Computed values

Bi2Te2S(0001) [R-3m] on HfO2(100) [Pca2_1] by r2SCAN+rVV10 with HSE06 band edges => VBM of the film relative to the substrate 3.08 eV
SiC(110) [F-43m] on LuN(100) [Fm-3m] by r2SCAN+rVV10 with HSE06 band edges => VBM of the film relative to the substrate -0.66 eV, CBM of the film relative to the substrate 0.50 eV
F-43m GaSb(100) on F-43m InP(100), fit 2 by HSE => VBM of the film relative to the substrate 1.06 eV
AgAlS2(101) [I-42d] on BaTiO3(010) [Amm2] by r2SCAN+rVV10 with HSE06 band edges => VBM of the film relative to the substrate 2.55 eV, CBM of the film relative to the substrate 2.23 eV
InGaSb2(112) [P-4m2] [zincblende (110)] on CdSnAs2(110) [I-42d], coincidence cell 2 by r2SCAN+rVV10 with HSE06 band edges (remark: not checked against measurements) => VBM of the film relative to the substrate 0.57 eV, CBM of the film relative to the substrate 0.49 eV
F-43m CdSe(110) on P-4m2 AlInAs2(112) [zincblende (110)], fit 2 by r2SCAN+rVV10 with HSE06 band edges (remark: not checked against measurements) => VBM of the film relative to the substrate -0.79 eV, CBM of the film relative to the substrate -0.80 eV
V2O5(001) [P2_1/m] on MgGeAs2(100) [I-42d] by r2SCAN+rVV10 with HSE06 band edges => VBM of the film relative to the substrate -2.41 eV, CBM of the film relative to the substrate -1.09 eV
ZnS(110) [F-43m] on InAs(110) [F-43m] by r2SCAN+rVV10 with HSE06 band edges => VBM of the film relative to the substrate -1.43 eV, CBM of the film relative to the substrate 1.69 eV
ThCl4(101) [I4_1/amd] on CuAlO2(01-12) [R-3m] by r2SCAN+rVV10 with HSE06 band edges => VBM of the film relative to the substrate -1.57 eV, CBM of the film relative to the substrate 0.01 eV
Ga2AsP(112) [P-4m2] [zincblende (110)] on MoS2(0001) [P6_3/mmc] by r2SCAN+rVV10 with HSE06 band edges => VBM of the film relative to the substrate 0.23 eV, CBM of the film relative to the substrate 0.54 eV
BaB2Se6(001) [Cmce] on Cu2GeSe3(010) [Cc] by r2SCAN+rVV10 with HSE06 band edges => VBM of the film relative to the substrate -0.61 eV, CBM of the film relative to the substrate 1.50 eV
Immm CsO(010) on P-3m1 HfS2(0001) by r2SCAN+rVV10 with HSE06 band edges => VBM of the film relative to the substrate 0.94 eV, CBM of the film relative to the substrate 2.32 eV